According to SevenNet-0+D3(BJ) (machine-learned potential), a neutral N monovacancy (V(N)) (next to 3 Ge and 1 Mg) in magnesium germanium nitride (MgGeN2) (space group P3m1, no. 156) (+2% biaxial strain in the (0001) plane of the ordered structure, 36-atom supercell, referenced to the pure elements) has a defect formation energy of 2.1 eV.
At the SevenNet-l3i5 (machine-learned potential) level, a neutral Al monovacancy (V(Al)) (next to 3 Al, 3 Cu, 2 Ni and 3 Pt) in PtNiCuAl2 (space group P3m1, no. 156) (30-atom host supercell, chemical potentials taken from the elemental phases) shows a defect formation energy of 3.2 eV.
According to PBE+D3, a neutral Li interstitial in GeSi2O6 (space group C2) (36-atom cell, from the pure elements) (remark: doubtful: it includes the strain energy of another functional's geometry) has a defect formation energy of -0.4 eV.
According to GGA-PBE, a neutral Si monovacancy (V(Si)) (site 5 of 9) in Ge5Si9 (space group Cm, no. 8) (42-atom host supercell, Si-rich regime) (remark: doubtful) has a defect formation energy of 2.5 eV.
According to GGA-PBE, a neutral Si-on-Ge antisite in Pt4GeSi3 (space group Pmc21) (32-atom cell, from the pure elements) has a defect formation energy of -0.4 eV.
At the LDA level, a neutral Te interstitial (Te(i)) in MoSeTe (space group P-6m2, no. 187) (24-atom host supercell, chemical potentials taken from the elemental phases) (remark: doubtful: it includes the strain energy of another functional's geometry) shows a defect formation energy of 3.3 eV.
According to PBE+D3, a neutral Na interstitial (Na(i)) in anticotunnite sodium monosulfide (24-atom host supercell, S-rich regime) (remark: doubtful: it includes the strain energy of another functional's geometry) has a defect formation energy of 3.9 eV.
At the MACE-MPA-0 (machine-learned potential) level, a neutral Ga monovacancy (V(Ga)) (4-fold site) in PtZnGa2Al2 (space group R3m, no. 160) (24-atom host supercell, chemical potentials taken from the elemental phases) shows a defect formation energy of 1.2 eV.
According to revPBE, a neutral Ge monovacancy (V(Ge)) (site 1 of 7) in ordered Ge0.7Si0.3 (space group R3m, no. 160) (40-atom host supercell, Ge-rich regime) (remark: doubtful: it includes the strain energy of another functional's geometry) has a defect formation energy of 2.1 eV.
At the r²SCAN level, a neutral S monovacancy (V(S)) (site 2 of 2) in Zn3S2Se (space group P2_1, no. 4) (24-atom host supercell, chemical potentials taken from the elemental phases) shows a defect formation energy of 4.0 eV.
At the WC level, the neutral H interstitial (H(i)) in trigonal tellurium (27-atom host supercell, chemical potentials taken from the elemental phases) (remark: doubtful: it includes the strain energy of another functional's geometry) shows a defect formation energy of 1.3 eV.
According to MACE-MPA-0 (machine-learned potential), a neutral B monovacancy (V(B)) (3-fold site) in Ta3B4 (space group Immm, no. 71) (35-atom host supercell, B-rich regime) has a defect formation energy of 1.3 eV.
According to BLYP, neutral antisite Mg on the Zn sublattice (Mg(Zn)) in ordered Mg0.5Zn0.5GeO3 (space group Pmc2_1, no. 26) (40-atom host supercell, chemical potentials taken from the elemental phases) (remark: doubtful: it includes the strain energy of another functional's geometry) has a defect formation energy of -3.2 eV.
At the GGA-PBE level, a neutral W monovacancy (V(W)) in a sheet of NbWS3Se (36-atom host supercell, chemical potentials taken from the elemental phases) shows a defect formation energy of 5.2 eV.
According to optB88-vdW, a neutral S vacancy (next to 1 Mo and 2 Ta) in a sheet of TaWMoS6 (27-atom cell, from the pure elements) has a defect formation energy of 3.4 eV.
At the GGA-PBE level, a neutral Cd vacancy in CdFeO2 (space group R-3m) (28-atom cell, from the pure elements) shows a defect formation energy of -1.2 eV.